Calculated properties

## Co/Si-terminated CoSi2(110) with one Si atom in the outermost plane replaced by As
BEEF-vdW on rescaled rev-vdW-DF2 geometries results
remark: the same calculation in rev-vdW-DF2 missed its lab check on pure metals
ΔE for host + AsH3(g) → host with As in place of one Si + 3/2 H2(g) + Si(s): -1.06 eV
energy of the impurity at this site relative to the same kind of site 3.8 Å deep (negative means more stable here): -1.19 eV

## wurtzite GaN in P63mc, Be on Ga's site next to Cd on Ga's site, in its lowest form at each charge
DD-r2SCAN results
remark: the pair may not be bound; not checked against measurements
relaxation volume of the defect with charge -2, electron chemical potential at the VBM: 2.5 Å³
relaxation volume at charge -2, Fermi level at the bottom of the conduction band: -9.6 Å³
linear strain dependence of the formation energy under in-plane biaxial tension on (001), defect charge -2, Fermi level pinned at the valence band edge: 3 meV/%
dE_f/dε for uniaxial stress ∥ [100] (ε > 0 in tension, q = -2, EF = E_VBM, min. over orientations): -4 meV/%
formation energy change per unit tensile strain under [100] uniaxial stress, highest value over orientations, q = -2, EF at the valence band maximum: 6 meV/%

## gas-phase reaction SiCl2F2 + HF → SiClF3 + HCl
PW6B95-D3(BJ)//ωB97X-D3(BJ) results
remark: the same calculation in ωB97M-V missed its lab check on activation energies
enthalpy of the singlet transition state relative to the separated reactants at 298 K: 100.9 kJ mol⁻¹

## amorphous multicomponent oxide with In, Ga and Zn cations in a mole ratio of 2:1:3, In atom (bonded to 5 O at 2.06 to 2.37 Å), defect-free quenched configuration #3
LAK on r2SCAN geometries results
remark: such values missed their lab check, which had only other elements; a learned potential made the glass
¹¹⁵In quadrupolar coupling constant C_Q: 193 MHz

## α-cristobalite SiO2(101) with 4.9 single silanols per nm², band of the symmetric Si-C stretch of CH3 bonded to Si (mixed with the symmetric Si-O stretch of O bonded to two Si; one mode per cell) at the reacting site before the step O-SiMe3* + BCl3 → O-BCl2* + SiMe3Cl (earlier: SiMe3(NMe2) binds at O-H and loses NMe2 as HNMe2), 1.6 nm² cell
r2SCAN+rVV10 results
remark: less sure, as it couples to atoms that were held
share of the assigned vibration in the band: 72 %

## reactant complex of the gas-phase ligand exchange Cu(dmap)2 + Zn(C2H5)2 → Cu(C2H5)(dmap) + Zn(C2H5)(dmap), doublet; dmap: 1-dimethylamino-2-propoxide
ωB97X-D3(BJ) results
interatomic distance R(Cu-O) for the bond cleaved during the reaction: 1.91 Å
bond order (Mayer) of the Cu–O bond broken on going from reactants to products: 1.00
interatomic distance R(Zn-C) for the bond cleaved during the reaction: 2.00 Å
bond order (Mayer) of the Zn–C bond broken on going from reactants to products: 0.94
copper–carbon distance for the bond that the reaction forms: 3.74 Å
Mayer bond index of the Cu-C bond that the reaction creates: 0.00

## indium zinc oxide (amorphous, 1 In per 3 Zn), 11 O atoms (those within 4 Å of the defect) at an O vacancy (charge 0; the missing O was bonded to 1 In and 3 Zn; nearest metals Zn at 1.8 Å, Zn at 1.9 Å, In at 2.2 Å, Zn at 2.8 Å and Zn at 3.4 Å)
DFT-r2SCAN results
remark: not checked against measurements; a learned potential made the glass
initial-state ⟨EB(defect) − EB(no defect)⟩ for the O 1s level of the same atoms: 0.05 eV

## HCl/Ge(100) at a coverage of 4.7 HCl per nm² (starting from the clean p(2×2) buckled-dimer surface), recoil ejection of Cl from the surface, 4.224 eV Cl recoil perpendicular to and away from the surface, outermost site, 1 Cl–Ge surface bond, cell area 1.28 nm², 0 K, one run
r2SCAN molecular dynamics results
F_restoring on Cl at t = 12.9 fs: 2.32 eV/Å
F_restoring on Cl at t = 23.84 fs: 2.02 eV/Å
F_restoring on Cl at t = 41.44 fs: 1.43 eV/Å
F_restoring on Cl at t = 61.24 fs: 0.76 eV/Å
F_restoring on Cl at t = 85.44 fs: 0.37 eV/Å

## (OH + H)/Si0.5Ge0.5(100) (one Si–OH and one Ge–H per dimer, alternate sides of the row), etch step (*Ge)2(*GeH)Si(OH) + H2O(g) + H2O(g) → (*Ge)(*GeH)Si(OH)2 + *GeH + H2O(g) (H2O breaking the Si-Ge back bond, with a second H2O as the proton's relay), at the Si atom initially bonded to one O (1.66 Å) and three Ge (2.39, 2.39, 2.46 Å), 2.39 Å bond cleaved, 1.22 nm² surface cell
transition-state theory on rev-vdW-DF2//r2SCAN+rVV10 results
remark: r2SCAN+rVV10 missed its lab check on barriers; one random arrangement of the alloy
decadic logarithm of the barrier-crossing rate constant in s⁻¹ from the adsorbed state at 25 °C: -11.7
decadic logarithm of the barrier-crossing rate constant in s⁻¹ from the adsorbed state at 250 °C: -1.9
decadic logarithm of the barrier-crossing rate constant in s⁻¹ from the adsorbed state at 600 °C: 3.4

## gold (Au) in Fm-3m, lead on a gold site at a coherent twin boundary (CTB) on (111)
r2SCAN (VASP) results
remark: not checked against measurements
E_seg at the site nearest the fault plane, negative for binding: -0.062 eV

## zinc-blende indium phosphide, Cr atom occupying an In lattice site, charge q = 0, 2S = 3, n_def = 1×10²⁰ cm⁻³, T = 300 K, BTE-RTA
PBEsol (partly with r2SCAN force constants) + T-matrix and Boltzmann transport results
remark: the same calculation in r2SCAN missed its lab check; leaves out scattering by the defect's spin or reorientation; rough, as its electronic state depends on the k-points; sensitive to a small gap between the defect's levels
ν at 50% cumulative κL: 1.6 THz
phonon mean free path Λ corresponding to a normalized cumulative thermal conductivity of 50%: 56 nm

## baddeleyite-type hafnium oxide, Y atom occupying a Hf lattice site paired with an interstitial H atom, charge -1, spin 1/2, about C1 symmetry, nucleus: Hf with 7 O at 2.05 to 2.23 Å, 3.34 Å from the atom with the most spin
PBEsol on HSE06 geometries results
remark: hardly checked against measurements for such a metal; this charge is never the stable one; the orbital term is left out, and may be large; the isotropic part lacks core polarization
isotropic hyperfine coupling constant of ¹⁷⁷Hf: 15.5 MHz
¹⁷⁷Hf anisotropic hyperfine parameter b (A∥ = a + 2b): -1.10 MHz

## nickel thermal ALD on Ni(111), precursor NiCl2, second reactant HI, third reactant H2, doses: 10 Pa for 2 s then 100 Pa for 10 s then 100 Pa for 10 s, with 5 s purges
a mean-field microkinetic model on RPBE//rev-vdW-DF2 (worse than guessing on published processes) results
remark: this model missed its lab check; growth may be false or begin too cold, as the functionals may put it too far downhill; near this end, etching may be this functional's error
highest temperature of the ALD window, scanned from 50 to 400 °C: 200 °C

## titanium disilicide (TiSi2) in Fddd, freestanding (111) thin film (t = 1.24 nm), cell setting a shortest and c longest, 20 layers thick, Si termination top and bottom with the cut 0.28 Å above the next Si layer, ordered adsorbed N at 4.4 nm⁻² on the top side only, 300 K, current flowing along [1-10]
RPBE on rescaled r2SCAN geometries results
remark: not checked against measurements; for the clean film: partly reconstructed from the ideal cut
fraction of the adsorbate-free film's ballistic conductance along the same lattice direction: 0.844

## aqueous conversion of [Co(C6H6O7)(H2O)3]⁺ (octahedral, singlet, ligand bound by 1 alcohol OH and 2 carboxyl O, protonated at carboxyl O and coordinated alcohol O) to [Co(C6H6O7)(H2O)3]⁺ (octahedral, singlet, ligand bound by 1 alcohol O and 2 carboxyl O, protonated at carboxyl O ×2), ligand, in any protonation state: citrate
ωB97M-V/SMD//B3LYP-D4 with no outer waters results
remark: not checked against measurements; a species may have a lower form
standard Gibbs free energy change at 25 °C: -4.8 kJ mol⁻¹

## β-Si3N4(0001) with respective NH2 and NH surface densities of 6.0 and 6.0 nm⁻², reaction N-H* + SiH2(NMe2)2 → N-SiH2(NMe2)* + HNMe2 (first ligand exchange), periodic cell with a 1.50 nm² cross section
RPBE//r2SCAN+rVV10 results
remark: r2SCAN+rVV10 missed its lab check on barriers; a higher saddle may lie on the way
transition-state energy above the adsorbed reactants: 1.39 eV
ΔE‡ relative to separated reactants: 1.85 eV
activation barrier for the reverse reaction, starting from the adsorbed products: 1.55 eV
maximum rise in energy from any state to a later one on the full reaction and desorption profile: 1.85 eV

## splitting of surface-bound (CH3)3CNH2 into surface-bound CH3C(CH2)(CH3)NH2 and H on the iridium (111) surface already carrying 1.9 cyclopentadienyl ligands per square nanometer, simulation cell of 1.61 nm² in the surface plane
harmonic transition-state theory on r2SCAN+rVV10//rev-vdW-DF2 results
remark: the same calculation in rev-vdW-DF2 missed its lab check on clean surfaces' barriers; the layer has a lower arrangement that the search missed; may be too fast, as any rise to the separated fragments isn't counted
log10 kf(200 °C) in s⁻¹: 4.9
log10 kf(300 °C) in s⁻¹: 6.2
log10 kf(400 °C) in s⁻¹: 7.1

## near-interfacial O_i defect in an a-HfO2/a-Al2O3 stack, 0.9 Å inside a-Al2O3 from interface 2, coordinated by 2 O (q = +2) or by 2 Al and 2 Hf (q = -2)
DFT-r2SCAN results
remark: one site in one model; the defect moves or rebonds away from this site; not converged with the cell's size; its depth differs with its charge; the same calculation in HSE06 missed its lab check
spacing of the (q/q−1) and (q+1/q) charge transition levels, U_eff = ε(q/q−1) − ε(q+1/q), at q = +1: -0.36 eV

## Al(EtCp) adsorbed on Al-terminated NiAl(100)
optB88-vdW//rev-vdW-DF2 results
remark: the same calculation in rev-vdW-DF2 missed its lab check; an adsorbate's ring lies on the surface, and has nearly left its metal
binding energy to the surface (negative if bound): -2.69 eV
formation energy E_f with respect to solid aluminum and gaseous CH4 and H2: 5.03 eV

## Al(N(CH3)2)3* + CuI* → Al(N(CH3)2)3I* + Cu* on Al/Cu-terminated η2-CuAl(001), axes b < c < a
rev-vdW-DF2 results
remark: the barrier may be too low, as DFT didn't follow the whole path
Cu–I distance in the transition state, breaking bond: 3.40 Å
Al-I bond length in the transition state (forming bond): 2.71 Å
magnitude of the imaginary vibrational wavenumber at the saddle point, slab kept rigid: 20 cm^-1
total net Bader charge of the adsorbed species in the TS geometry: -1.57 e
ZPE(TS) − ZPE(reactant state): 0.02 eV

## clean RuAl(110) slab, Mg atom (bonded to 2 C, and to 2 Ru and 2 Al of the surface) of intact adsorbed MgCp2, adsorption density 1.00 nm⁻²
r2SCAN ΔSCF on r2SCAN+rVV10 geometries results
remark: its lab check passed, but had no case like this; partly dissociated, with a bond stretched by over 18%; its calibration, in a metal, may not carry over; at best metastable, as a reacted form is lower
BE(Mg 2p3/2) relative to the Fermi edge with single-line experimental calibration: 49.85 eV

## single Co adatom on the Cu(100) surface whose outermost layer is one-quarter Pd
r2SCAN+rVV10 results
remark: the added element's arrangement is assumed
dTS(ad–Cu), shortest, lowest-barrier hop: 2.30 Å
hTS of the easiest hop (zero at the clean surface's outermost atom): 1.82 Å
q_Bader(TS), lowest-barrier hop: 0.25 e
adatom local spin magnetic moment, magnitude, by Hirshfeld analysis at the saddle of the minimum-barrier hop: 2.22 μ_B

## low-density a-InGaZnO4 model with ρ = 5.24 g·cm⁻³, O atom (neighbours Ga at 1.84 Å (which has 4 O), Zn at 2.05 Å (5 O), In at 2.07 Å (3 O); 3.35 Å from the defect) at an O vacancy with one H 2.5 Å away (charge 0; as H on metal; the missing O was bonded to 1 In, 1 Ga and 1 Zn; the metals nearest to the vacant site are In at 2.0 Å, Zn at 2.2 Å, In at 2.6 Å, Ga at 3.1 Å and Zn at 3.1 Å)
DFT-r2SCAN results
remark: a learned potential made the glass; this form is never the stable one in HSE06
Ns↑ − Ns↓ in the atom's PAW sphere: 0.004 electrons
p-orbital spin population in the atom's PAW sphere: 0.045 electrons

## otherwise clean (10-10)-oriented InN surface, reaction H2O(g) + CH3* → OH* + CH4(g) (exchange with a surface group; the molecule's H atom bonds to the surface group's C atom, and the rest of the molecule stays on the surface) at a surface In atom, neighbouring N atom carrying H, lateral cell area 1.61 nm²
rev-vdW-DF2//r2SCAN+rVV10 results
remark: not checked against measurements
pre-reaction adsorption energy, negative when bound: -0.74 eV
energy of the separated products relative to the separated reactants: -0.67 eV
reaction energy from separated reactants to adsorbed products, before desorption: -0.87 eV
E_des (product): 0.19 eV